DFT results

According to r2SCAN+rVV10, the band of the bend of CH bonded to two C and Ru (the 4th highest in wavenumber of 4 such; 6 modes per cell) at the reacting site after the step O-H* + Ru(EtCp)(dmpd) → O-Ru(EtCp)* + Hdmpd (dmpd = 2,4-dimethylpentadienyl) on hydroxylated m-HfO2(-111) with 2.3 terminal and 2.3 bridging OH groups per nm² (1.3 nm² per periodic cell) (remark: not checked against measurements; the product may have lower forms) has an out-of-plane IR intensity per cell of 19 km/mol.

At the BEEF-vdW on rescaled rev-vdW-DF2 geometries level, the sulfur atom adsorbed on the Si termination of ZrSi2(021) (c < a < b axes, S loading 1.6 atoms/nm², energetically preferred site) (remark: the same calculation in rev-vdW-DF2 missed its lab check on pure metals) shows an adsorption energy of S relative to H2S(g) − H2(g) (negative = exothermic) of -1.99 eV.

According to r2SCAN+rVV10, one Na atom on free-standing monolayer 1H-MoS2 with one S vacancy in the upper face, at 6% biaxial tension (remark: this method missed its lab check) has a binding energy at the most stable site, relative to the free atom (positive = bound) of 2.80 eV, a transition-state energy relative to the isolated atom, for passage through the sheet of 0.65 eV, an energy at the most stable site relative to bulk Na of -1.66 eV, an energy of the penetration transition state referenced to bulk Na of 1.79 eV, a most favourable site energy, adatom on the perfect sheet taken as zero of -0.38 eV and a transition-state energy for passing through the sheet, relative to an adatom on the pristine sheet of 3.07 eV.

At the r2SCAN level, a missing nitrogen atom with 2 added hydrogen atoms near the interface of SiO2 with the polar faces of GaN (1.3 Å from the SiO2/Ga-face GaN(0001) interface (interface 1), on the GaN side) (remark: one site in one model; the defect moves or rebonds away from this site; includes a wider rearrangement of the stack; an unsure charge correction; its depth differs with its charge; not checked against measurements) shows a binding energy of 2 H atoms with respect to free atoms, positive for bound, Fermi level at the middle of the GaN band gap of 4.83 eV.

At the r2SCAN-D4/SMD//B3LYP-D4 level, the aqueous cleavage of the Si-C bond of Si(OH)3-CH3 (a cluster model of a low-k organosilicate) by F⁻ (1 further explicit water, etchant at 1 mol/L, associative path) (remark: this method missed its lab check; the change with temperature is unreliable; B3LYP-D4 and ωB97M-V disagree, so the saddle may be misplaced; with so few waters the barrier may be far off) shows a lg(k/s⁻¹) per bond from Eyring theory at 80 °C and c(etchant) = 1 mol/L of -6.5.

At the BEEF-vdW on rescaled rev-vdW-DF2 geometries level, Ag in place of one Ti atom 4.5 Å below the Si-terminated C49-TiSi2(021) surface (axes a < c < b) (remark: the same calculation in rev-vdW-DF2 missed its lab check on pure metals; the real surface would probably be partly covered by its own adatoms) shows an Ag_Ti defect formation energy with chemical potentials from solid Ag and solid Ti of 4.38 eV.

According to LC-ωPBE-D3(BJ)/SMD//B3LYP-D4, the attack of water on SiF3-OTi(OH)3 (a cluster representing titanium silicate) that breaks the Si–O bond in aqueous solution (3 additional explicit water molecules, pure water, associative mechanism) (remark: this method missed its lab check; the change with temperature is unreliable; the vibrations don't confirm a saddle; the metal has fewer neighbors than in many solids, so may react far more easily than its film; the metal may hold too few waters; forms with a further bridge, which can be much lower, were left out) has a log10(k_Eyring/s⁻¹) per bond at 80 °C in pure water of 4.3 and a log10(k_Eyring/s⁻¹) per bond at 160 °C in pure water of 4.2.

At the ωB97M-V/SMD//B3LYP-D4 level, Sn–O bond cleavage in Sn(OH)3-OSn(OH)3 (a cluster model of SnO2) by HF2⁻ in aqueous solution (2 extra explicit H2O, [etchant] = 1 M, incoming ligand coordinates to the metal first) (remark: this method missed its lab check; includes the metal's uptake of water; the metal may hold too few waters; forms with a further bridge, which can be much lower, were left out) shows a ΔG of the product complex vs. separated reactants (25 °C) of -105.8 kJ mol⁻¹.

According to r2SCAN, a Ga atom (bonded to 5 O at 1.85 to 2.02 Å) in amorphous gallium-zinc oxide (2:1 Ga:Zn) (sample 4, generated by quenching, no defect introduced) (remark: such values missed their lab check; a learned potential made the glass) has a ⁷¹Ga QCC (C_Q) of 8.0 MHz and an asymmetry parameter of the nuclear quadrupole interaction of 0.70.

According to harmonic transition-state theory on optB88-vdW//rev-vdW-DF2, the reaction CoCp(CO)2* → Co(CO)2* + (Cp)* on Co/Si-terminated CoSi(100) precovered with 5.1 I per nm² (slab cell with a surface area of 1.56 nm²) (remark: the same calculation in rev-vdW-DF2 missed its lab check on clean surfaces' barriers; DFT didn't follow the whole path; may be too fast, as any rise to the separated fragments isn't counted) has a log10(k_1/s⁻¹), forward step, T = 200 °C of -1.5, a log10(k_1/s⁻¹), forward step, T = 300 °C of 1.1, a log10(k_1/s⁻¹), forward step, T = 400 °C of 2.9 and a base-10 logarithm of the reaction probability per incident gas molecule at 300 °C, if not blocked by the layer of -13.5.

At the TASK on r2SCAN+rVV10 geometries level, the short-circuited Mo(110)/Pca2_1-Hf0.5Zr0.5O2(001)/Mo(110) heterostructure (8 cation planes thick, ordered alloy, bcc Mo strained to the oxide's in-plane lattice, abrupt single-domain model, P relative to fluorite (cubic), top Mo electrode with its interface plane replaced by Ru) (remark: not checked against measurements; an electrode reconstructed) shows a Φ_Bn(P↑) − Φ_Bn(P↓), averaged over both interfaces of 0.52 eV.

At the B3LYP-D4/C-PCM with no outer waters level, the neutral complex [TeF4(H2O)] in water (spin singlet, distorted square-pyramidal coordination) shows a highest ν_harm of 3779 cm^-1.

At the HSE06 level, an O vacancy near the interface of SiO2 on Si(001) (model 3) (5.6 Å into the amorphous SiO2 from interface 1, at a site bonded to 2 Si, Fermi level at the VBM of Si, against O2 molecules) (remark: one site in one model; includes a wider rearrangement of the stack; not converged with the cell's size; not checked against measurements) shows a defect formation energy in charge state +2 of 6.36 eV.

At the r2SCAN level, Bi at the Mo(110)/TiN(111) coincidence interface with Ti-terminated TiN (substituting on the most compressed Mo site, one solute atom per 0.98 nm², matched at 14:13 surface cells, rotated by 0.8°, TiN strained by 0.2% and -2.7%) (remark: not checked against measurements; an idealized interface, with no sites tried inside the TiN) shows a solute segregation energy, referenced to a substitutional site in bulk Mo (negative values favour segregation) of 0.04 eV.

At the PBEsol level, the band of the Ru-O stretch of O bonded to Ru and W (one mode per cell) at the reacting site after the step WF6 → WF5* + F* on Ru(0001) with 0.25 ML of O in hcp hollows, (2×2) (1.0 nm² per periodic cell) (remark: such values missed their lab check in r2SCAN+rVV10; the product may have lower forms) shows a harmonic frequency of 393 cm^-1.

According to r2SCAN on HSE06 geometries, an Au(Ge) center in diamond-cubic Ge (at the measured lattice, charge -2, spin 1/2, about Cs symmetry, nucleus: Ge with 4 Ge at 2.45 to 2.46 Å, 7.94 Å from the atom with the most spin, mean of 2 alike) (remark: sensitive to the k-mesh; the isotropic part lacks core polarization) has a ⁷³Ge Fermi contact hyperfine interaction of -9.70 MHz and a b(⁷³Ge) (hyperfine tensor with A∥ = a + 2b) of -1.41 MHz.

At the HSE06-D3(BJ)//r2SCAN+rVV10 level, the reaction La-O-H* + Sn(NMe2)4 → La-O-Sn(NMe2)3* + HNMe2 (next cycle's ligand exchange; following O-H* + LaCp3 → O-La(C5H5)2* + CpH and then O-La(C5H5)2* + H2O → O-La(C5H5)(OH)* + CpH and then O-La(C5H5)(OH)* + H2O → O-La(OH)2* + CpH; the grafted La is bonded to two O and two OH of the surface) on α-cristobalite SiO2(101) surface with 4.9 single silanol groups/nm² (A_cell = 1.63 nm²) (remark: the reference surface relaxed to a lower form; the starting fragment isn't quite the equation's) shows a lowest unoccupied energy level of the product slab with respect to vacuum, without any gaseous by-product of -1.32 eV.

At the r2SCAN+rVV10//rev-vdW-DF2 level, SiH2I on Si-terminated tetragonal WSi2(112) with 18.5 preadsorbed W atoms per nm² (slab cell with a surface area of 1.24 nm²) (remark: the same calculation in rev-vdW-DF2 missed its lab check on clean surfaces; an adsorbed state may be short-lived; the layer is metastable) shows an energy of formation from SiH4(g), HI(g) and H2(g) of -4.51 eV.

At the transition-state theory with Eckart tunneling on ωB97M-V//ωB97X-D3(BJ) level, the reaction of Sn(CH3)4 with CH3OH to form Sn(CH3O)(CH3)3 and CH4 in the gas phase (remark: this method missed its lab check on rates) shows a log10 rate constant (cm3 molecule-1 s-1, 100 °C, high-P limit) of -32.1, a log10 rate constant (cm3 molecule-1 s-1, 200 °C, high-P limit) of -28.3, a log10 rate constant (cm3 molecule-1 s-1, 300 °C, high-P limit) of -25.7 and a log10 rate constant (cm3 molecule-1 s-1, 400 °C, high-P limit) of -23.8.

According to LAK with a full core hole on r2SCAN geometries, an O atom (neighbours In at 2.08 Å (which has 5 O), In at 2.11 Å (4 O), In at 2.15 Å (5 O); 2.4 Å from the defect) at an O vacancy (charge 0; the missing O was bonded to 4 In; nearest metals In at 1.7 Å, In at 2.1 Å, In at 2.2 Å, In at 2.4 Å and Ga at 3.4 Å) in a-In–Ga–Zn–O with cation ratio In:Ga:Zn = 3:1:2 (remark: such values missed their lab check; a learned potential made the glass; includes a lasting rearrangement of the glass) has an E_onset(with defect) − E_onset(without defect) for the same atom's O K-edge absorption of -1.42 eV and an O K-edge XAS centroid shift vs. the same atom in the defect-free structure of 0.00 eV.

At the optB88-vdW//rev-vdW-DF2 level, the reaction Pt(cod)* + O* → Pt(cyclo[CH2CH2CHCHCH2CHCHCH])* + OH* on Pt(111) (cod: 1,5-cyclooctadiene) (remark: this method puts whole depositions too far uphill) shows a reaction energy E_rxn, non-interacting separate adsorbates of 0.37 eV.

At the transition-state theory with Eckart tunneling on PBE0-D3(BJ)//ωB97X-D3(BJ) level, the gas-phase oxidative addition of SiH2Cl2 to Rh(Me-amd)(CO)2 to give RhH(Me-amd)(SiHCl2)(CO)2 (Me-amd: N,N'-dimethylacetamidinate) (remark: the same calculation in ωB97M-V missed its lab check on rates; may be far slower at low pressure) shows a log10 rate constant (cm3 molecule-1 s-1, 100 °C, high-P limit) of -19.7, a log10 rate constant (cm3 molecule-1 s-1, 200 °C, high-P limit) of -18.8, a log10 rate constant (cm3 molecule-1 s-1, 300 °C, high-P limit) of -18.2 and a log10 rate constant (cm3 molecule-1 s-1, 400 °C, high-P limit) of -17.8.

At the rev-vdW-DF2 level, the dissociation of adsorbed AlH(CH3)2 into adsorbed AlH(CH3) and CH3 on the Al/Ir-terminated IrAl(110) surface bearing 7.8 Cl atoms per nm² (slab cell with a surface area of 1.02 nm²) (remark: this method missed its lab check on clean surfaces' barriers; the saddle has no imaginary mode on a rigid slab; the surface itself rearranges; the layer rearranges into a higher form than its reference, and a lower one may exist; the barrier may be too low, as DFT didn't follow the whole path; any barrier to entering the layer is left out) shows a saddle-point energy with respect to the gaseous reactant of -0.99 eV.

According to HSE06 on r2SCAN geometries, the recoil ejection of N from the surface of GaN(0001), with H on three in four of the top Ga atoms (N atom 2.31 Å below the topmost atom, with 4 N-Ga bonds to the surface, recoil along the outward surface normal, 1.05 nm² cell, 0 K) (remark: not checked against measurements) has an unrelaxed removal energy of neutral N (all atoms fixed) of 8.37 eV.